First-principles data

Calculations on SiH3F adsorbed on Co/Si-terminated CoSi(100) with detailed balance with unit sticking on RPBE//rev-vdW-DF2 (remark: the same calculation in rev-vdW-DF2 missed its lab check on binding energies; some starts fell apart, so it may be short-lived) yield a log₁₀ of the desorption rate coefficient in s⁻¹ at 200 °C of 9.7, a log₁₀ of the desorption rate coefficient in s⁻¹ at 300 °C of 10.8 and a log₁₀ of the desorption rate coefficient in s⁻¹ at 400 °C of 11.5. With DFT (LDA), we obtain for tetragonal (P42/nmc) Hf0.5Zr0.5O2 with Ba on 3.12% of the cation sites and compensating vacancies on 1.56% of the O sites (clamped to the polar phase's (001) plane at -3% biaxial strain, in its own lowest orientation, one quasi-random Zr16Hf15BaO63 cell) (remark: the same calculation in r2SCAN+rVV10 missed its lab check; the tetragonal cell is distorted, and is tetragonal only on average) an average clamped static dielectric constant of 27.2, a mechanically clamped static dielectric constant in the film's thickness direction, with the fourfold axis in that direction of 20.6, a lowest principal static dielectric constant at constant strain of 20.6, a middle principal static relative permittivity at fixed strain of 29.1 and a largest principal static dielectric constant at fixed strain of 31.9. Calculations on Ruddlesden–Popper Sn2Sr3O7 (space group #36) with DFT (LDA) (remark: this method missed its lab check) yield a calculated bandgap of 2.7 eV. Calculations on F⁺ fragment ion production via e⁻ + CFI3 → CI3 + F⁺ + 2e⁻ in the gas phase with ωB97M-V//ωB97X-D3(BJ) yield a thermodynamic energy threshold E_thr at 0 K of 21.71 eV. With optB88-vdW//r²SCAN+rVV10, we obtain for an inhibitor layer of aniline (bound by aniline → aniline*) on amorphous HfO2 with 6.7 × 10¹⁴ F atoms/cm² (lateral cell area: 1.19 nm²) (remark: r2SCAN+rVV10 missed its lab check on layers' densities and losses; one patch of a glass that a learned potential made; the slab has a lower form) a θ_sat, until sites run out or further molecules gain over 0.5 eV less than the first of 3.3 molecules per nm². With DFT-r2SCAN, we obtain for an O atom (bonded to 1 In and 2 Zn; 3.00 Å from the defect) at interstitial H (charge +1; as a hydroxyl; nearest metals Zn at 2.5 Å, Ga at 2.5 Å, In at 2.6 Å, In at 3.4 Å and In at 3.4 Å) in amorphous form of InGaZnO4 (remark: such values missed their lab check; a learned potential made the glass) a ¹⁷O NMR quadrupolar coupling parameter C_Q of 4.53 MHz and an EFG asymmetry parameter η of 0.12. Calculations on electron-impact dissociative attachment of CF3OCHF2 gas forming CF3OCF2 and H⁻ (parent molecule: difluoromethyl trifluoromethyl ether) with CCSD(T)//ωB97X-D3(BJ) (remark: not checked against measurements) yield a thermodynamic energy threshold E_thr at 0 K of 3.75 eV. With rev-vdW-DF2, we obtain for the band of the rock of SiH3 bonded to O (the lower in wavenumber of 2 such; one mode per cell) at the reacting site after the step O-H* + SiH3(NSi2H6) → O-SiH3* + disilazane on hydroxylated α-Al2O3(0001) surface with 15.3 bridging OH groups per nm² (lateral cell size 1.4 nm²) (remark: such values missed their lab check in r2SCAN+rVV10; the product may have lower forms) an ω_harm of 731 1/cm.